Calculated properties

## Zr4C3 (C2/m, monoclinic), neutral C vacancy
r2SCAN with the RPA's correction results
vacancy formation energy for the most electronegative species with RPA correction: 1.46 eV

## MgNiAl4 (Pmma, orthorhombic)
r²SCAN results
heat of formation: -0.28 eV atom⁻¹

## LiCuAl2Te4 (I-4, tetragonal), (102)-oriented surface
r²SCAN results
E_surf: 0.43 J/m2

## NaSr15Cu8O24 (C2)
r2SCAN+U results
max. atomic moment: 0.53 Bohr magnetons
magnetic polarization J: 0.00 T